Within MACE-MPA-0 (machine-learned potential), cristobalite-type BPO$_4$ (I$\bar{4}$, #82) is found to have a formation energy of -2.5 eV per atom. Within BLYP, the titanium antimonide Ti$_3$Sb (P6$_3$/mmc, #194) is found to have a density of states within about 0.2 eV of the Fermi level of 1.427 states/eV per atom.